With PBE+D3(BJ), we obtain for orthorhombic ReWMoTiS8 (space group Pmm2, No. 25) a formation energy per atom of -0.91 eV atom⁻¹.

With SevenNet-0 (machine-learned potential), we obtain for the (110) surface of fct iron platinum (7.6 Å film) a surface energy per unit area of 1.50 J/m^2.

With optB88-vdW, we obtain for cubic ReMnHg2O6 (space group Fm-3m, No. 225) (remark: not the ground state) a theoretical electronic band gap of 0.00 eV.

Calculations on TiMo (space group Cmmm) with PBE yield a lattice parameter a of 3.177 Å, a cell length b of 4.672 Å, a lattice parameter c of 4.303 Å, a density of 7.478 g cm⁻³, a mean NN distance of 2.674 Å and a smallest interatomic separation of 2.674 Å.

Calculations on a neutral bromine vacancy (6-fold site) in tetragonal LiCsBr2 (space group P4/nmm, No. 129) (32-atom cell) with r2SCAN yield a net spin magnetic moment per cell of 1 μ_B and a largest single-site spin moment (m_max) of 0.028 μ_B.

With PBE, we obtain for monoclinic MoFeSi2 (space group P2_1, No. 4) a total magnetic moment per atom of 0.18 Bohr magnetons per atom.

With SCAN, we obtain for tetragonal V2Zr (space group I4_1/amd, No. 141) (under -1.2% of biaxial strain in the (001) plane) a density of states within about 0.4 eV of the Fermi energy of 1.787 states/eV per atom.

Calculations on a neutral oxygen vacancy (site 5 of 5) in orthorhombic Zn5Mg3O8 (space group Amm2, No. 38) (32-atom cell, from the pure elements) with PBE+rVV10L (remark: doubtful: it includes the strain energy of another functional's geometry) yield a formation energy E_f of 3.79 eV.

With r2SCAN, we obtain for a neutral N vacancy (site 3 of 4) in Ti2NbN3 (space group P-1) (24-atom cell) a density of states within about 0.4 eV of the Fermi energy of 0.412 states/eV per atom.

With r2SCAN, we obtain for ThGe2 (space group Cmmm) a density of states within about 0.4 eV of the Fermi energy of 0.369 states/eV per atom.

With revPBE, we obtain for the (010) surface of orthorhombic dimolybdenum carbide (6.1 Å film) a density of states within about 0.2 eV of the Fermi energy of 0.765 states/eV per atom.

With vdW-DF2, we obtain for a neutral oxygen self-interstitial in α-silver gallium oxide (28-atom cell, from the pure elements) (remark: doubtful: it includes the strain energy of another functional's geometry) a formation energy E_f of 2.85 eV.